DFT results

a 2-atom Cu cluster on α-cristobalite SiO2(101) with 4.9 single silanols per nm², unreacted with the surface / PBEsol (remark: the same calculation in r2SCAN+rVV10 missed its lab check; may include a change of the surface itself) / energy of the heaped or upright form less the flat-lying form: -0.09 eV